According to PET-OMat-S+D3(BJ) (machine-learned potential), PtS$_4$Sn (#12) has a lowest optical phonon at the zone centre (negative if imaginary) of 96.36 cm⁻¹. At the DFT-PBEsol level, Li$_{Mn}$ (site 1 of 3) in AlC$_2$CuMn$_6$ (#123) (1 in 24) shows a lattice constant a of 3.757 Å, a lattice constant c of 7.567 Å, a mean distance from the doped site to its 2 nearest neighbours of 1.889 Å and a change in volume per atom of -0.245 %. According to DFT-PBEsol, P substituting for S (next to 6 Mo) in TiMoCS (P-6m2) (25% P) has a density of states within about 0.4 eV of the Fermi level of 0.496 states/eV per atom. According to DFT-PBEsol, Ge$_3$N$_8$Si$_3$ (#5) has a volume of 10.4 Å³/atom. At the MACE-MPA-0 (machine-learned potential) level, a neutral Zr-on-Al antisite (next to 8 Al, 3 W and 1 Zr) in ZrWAl6 (C2/m) (under +1% of biaxial strain in the (001) plane ({101} on the underlying tetragonal axes), 24-atom cell, from the pure elements) shows a formation energy of 1.21 eV. According to DFT-PBEsol, neutral C$_{i}$ in CNNb$_2$ (#59) (32-atom cell, from the pure elements) has a formation energy of 4.29 eV. According to DFT-PBEsol, Hf$_{Nb}$ in a sheet of Br$_2$NbSe$_2$ (1 in 6) has a net spin moment of the cell of 1 μB and a largest spin moment on one atom of 0.484 μB. At the PBE+D3(BJ) level, the (11$\bar{2}$0) Ga$_2$NP surface (#156) (5.3 Å film) (remark: doubtful: it includes the strain energy of another functional's geometry) shows a surface energy of 0.96 J/m2.